Computed values

Task: estimate the PBEsol result for CsHClF (No. 46) (-1.5% biaxial strain in the (010) plane).
Answer: ε(0) 6

Q: What does PBEsol give for Rb2PdF6 (No. 225) (-2% biaxial strain in the (001) plane)?
A: The minimum optical phonon frequency ω_min at the Γ point (imaginary modes negative) is 56.73 1/cm, the direction-averaged optical dielectric constant is 2.377, the long-wavelength index of refraction (isotropic average) is 1.542 and the optical anisotropy Δn (ne − no) is 0.000.